| Compound | Symmetry | Theory | Remark | Result | measured |
|---|---|---|---|---|---|
| LiCu3S2 | C2/m | HSE06 hybrid DFT | - | calculated smallest valence-to-conduction band separation at the same k-point 1.41 eV | - |
| Fe15Si8O32 | C2/m | r2SCAN+U | the magnetic order is undecided | largest atomic magnetic moment 3.85 μ_B; saturation magnetisation μ_0M_s 1.14 T; energy of the lowest non-ferromagnetic order relative to the ferromagnetic state 0.0 meV per magnetic atom | - |
| BPH3F5 | R3m | r2SCAN+D4 | - | mass density 2.11 g/cm^3 | - |
| Cs2ZnBr4 | Pnma | HSEsol | - | magnetic moment per atom 0.0 μ_B/atom | - |
| CaMnAs | P4/nmm | r2SCAN meta-GGA | - | largest atomic magnetic moment 3.97 μ_B; saturation magnetisation μ_0M_s 0.74 T; Fermi-level spin polarization magnitude 98 %; energy of the lowest non-ferromagnetic order relative to the ferromagnetic state 4 meV per magnetic atom | - |
| TlAg2SrTe4 | I4mm | r2SCAN+rVV10 | - | magnetic moment per atom 0.0 μ_B/atom | - |
| double perovskite Cs2AgGaBr6 | Fm-3m | HSEsol | - | formation enthalpy -1.3 eV per atom | - |
| HfBBi | P-3m1 | r2SCAN+D4 | - | formation enthalpy -0.6 eV per atom | - |
| ordered BSe0.5S0.5 | Pmn21 | r2SCAN+rVV10 | - | mass density 3.91 g/cm^3; energy of cohesion 4.74 eV per atom | - |
| MgH6F8 | P-3 | r2SCAN+rVV10 | - | volume 10 Å3/atom | - |
| RbAg3S2 | P-3m1 | r2SCAN meta-GGA | - | mass density 4.51 g/cm^3; formation energy ΔEcp relative to the most competing phases 3 meV atom⁻¹; energy of cohesion 3.04 eV per atom | - |
| 2H-NbS2 | P63/mmc | r2SCAN+rVV10 | - | mass density 4.44 g/cm^3 | density 4.41 g/cm³ (hexagonal) |